First-principles data

Calculations on a (11-20) slab of Cs3B6H12Se4Br (space group P63mc, #186) (Cs termination above 2 H and B2H2Se, from the bulk band edges) with HSE06 hybrid DFT yield an E_vac − E_VBM of 5.44 eV. With r2SCAN meta-GGA, we obtain for a (121) slab of YScS3 (space group Pnma, #62) (S termination above 2 S, S and S, from the bulk band edges) an E_vac − E_VBM of 6.33 eV. With HSE06 hybrid DFT, we obtain for the (11-1) surface of Ba2GeAs2 (space group P21/c) (ending in As over Ba, from the bulk band edges) an E_vac − E_VBM of 3.20 eV. Calculations on a (001) slab of Sm2Ta2O7Cl2 (space group C2/m, #12) (O termination above SmO2, from the bulk band edges) with HSE06 hybrid DFT (remark: 4f levels left out) yield an E_vac − E_VBM of 7.70 eV. Calculations on a (001) slab of orthorhombic SmTiO3 (2 O termination above O, from the bulk band edges) with r2SCAN+U (remark: 4f levels left out) yield an E_vac − E_VBM of 3.32 eV. Calculations on a (001) slab of BaGe2F6 (space group C2/c, #15) (F termination above F and F, from the bulk band edges) with HSE06 hybrid DFT yield an E_vac − E_VBM of 7.31 eV. With HSE06 hybrid DFT, we obtain for the (101) surface of Sr3Ga2P4 (space group C2/c) (ending in Ga over P, from the bulk band edges) an E_vac − E_VBM of 3.87 eV. Calculations on a (10-14) slab of AgAsSe2 (space group R-3m, #166) (AgAsSe2 termination above AgAsSe2, from the bulk band edges) with r2SCAN meta-GGA yield an E_vac − E_VBM of 4.39 eV. With r2SCAN meta-GGA, we obtain for a (001) slab of RbH2I3O9 (space group P1, #1) (IO (out of IO2) termination above H (out of HI) and O, from the bulk band edges) an E_vac − E_VBM of 6.28 eV. Calculations on the (001) surface of YAl7N8 (space group Cm) (ending in Al2N over N, from the bulk band edges) with r2SCAN meta-GGA yield an E_vac − E_VBM of 6.19 eV. With r2SCAN meta-GGA, we obtain for a (010) slab of ordered Sr0.5Ca1.5Sn (space group Pmc21, #26) (Ca termination above Sn, from the bulk band edges) an E_vac − E_VBM of 2.90 eV. With r2SCAN meta-GGA, we obtain for the (100) surface of Ca5Si2O8(CO3) (space group P21/c) (ending in O over C, from the bulk band edges) an E_vac − E_VBM of 6.65 eV. With r2SCAN meta-GGA, we obtain for a (010) slab of orthorhombic zinc monoantimonide (space group Pbca, #61) (Zn termination above Sb, from the bulk band edges) an E_vac − E_VBM of 4.43 eV. Calculations on a (110) slab of GST124 (GeSb2Te4) (space group Pbam, #55) (Sb termination above 2 Te, from the bulk band edges) with r2SCAN+rVV10 yield an E_vac − E_VBM of 4.39 eV. Calculations on a (010) slab of ordered Sr1.5Ca0.5Ge (space group Ibam, #72) (Sr termination above Ge, from the bulk band edges) with HSE06 hybrid DFT yield an E_vac − E_VBM of 2.44 eV. Calculations on a (11-20) slab of barium borophosphate (BaBPO5) (space group P3221, #154) (2 O termination above 2 O, Ba2P2, 2 O, B, O, 2 O and 2 O, from the bulk band edges) with r2SCAN meta-GGA yield an E_vac − E_VBM of 7.15 eV. Calculations on the (100) surface of AgBiF4 (space group P4/mmm) (ending in half a plane of AgF2 over BiF2, from the bulk band edges) with HSE06 hybrid DFT yield an E_vac − E_VBM of 7.58 eV. Calculations on a (110) slab of Y4C3 (space group I-43d, #220) (half a layer of C termination above C and Y, from the bulk band edges) with HSE06 hybrid DFT yield an E_vac − E_VBM of 3.52 eV. Calculations on a (010) slab of BaMn2O3 (space group Immm, #71) (BaMn2O3 termination above BaMn2O3, from the bulk band edges) with r2SCAN+U yield an E_vac − E_VBM of 3.60 eV. Calculations on a (110) slab of zircon-type NbBO4 (2 O termination above NbB, from the bulk band edges) with r2SCAN meta-GGA yield an E_vac − E_VBM of 8.35 eV. With r2SCAN+rVV10, we obtain for the (103) surface of Cu2BeGeTe4 (space group I-4) (ending in Te over Cu, Te and Ge, from the bulk band edges) an E_vac − E_VBM of 5.16 eV. Calculations on a (120) slab of ordered Ge0.4375Si0.5625 (space group P1, #1) (Ge3Si5 termination above Ge4Si4, from the bulk band edges) with r2SCAN meta-GGA yield an E_vac − E_VBM of 4.91 eV. Calculations on the (011) surface of CaAl2Se2S2 (space group Cccm) (ending in SeS over Al, from the bulk band edges) with HSE06 hybrid DFT yield an E_vac − E_VBM of 7.10 eV. With HSE06 hybrid DFT, we obtain for the (11-20) surface of C8H2Cu2O6 (space group R-3) (ending in Cu over O, from the bulk band edges) an E_vac − E_VBM of 6.18 eV. Calculations on a (100) slab of Sr2CoTaO6 (space group Fm-3m, #225) (Sr2O2 termination above CoTaO4, from the bulk band edges) with HSE06 hybrid DFT yield an E_vac − E_VBM of 4.88 eV. Calculations on a (31-2) slab of Bi2MgS4 (space group C2/m, #12) (S termination above Bi, from the bulk band edges) with r2SCAN meta-GGA yield an E_vac − E_VBM of 5.37 eV. Calculations on a (101) slab of GaAl2P3 (space group Cc, #9) (GaAl2P3 termination above GaAl2P3, from the bulk band edges) with HSE06 hybrid DFT yield an E_vac − E_VBM of 6.08 eV. With HSE06 hybrid DFT, we obtain for a (-111) slab of C24H26Cd2N4O10 (space group P-1, #2) (H termination above 2 H, from the bulk band edges) an E_vac − E_VBM of 6.77 eV. With r2SCAN meta-GGA, we obtain for a (110) slab of ordered Mg0.75Hg0.25S (space group P-43m, #215) (MgHgS2 termination above Mg2S2, from the bulk band edges) an E_vac − E_VBM of 6.73 eV. Calculations on the (2-1-14) surface of MgInGaF6 (space group P312) (ending in MgInGaF6 over MgInGaF6, from the bulk band edges) with r2SCAN meta-GGA yield an E_vac − E_VBM of 6.73 eV. Calculations on the (001) surface of BiTaO4 (space group P-1) (ending in O over Bi, O, O, Ta and O, from the bulk band edges) with HSE06 hybrid DFT yield an E_vac − E_VBM of 6.82 eV. With r2SCAN meta-GGA, we obtain for the (001) surface of monoclinic BaBiO3 (space group C2/m) (ending in half a plane of Bi over 2 O, from the bulk band edges) an E_vac − E_VBM of 3.53 eV.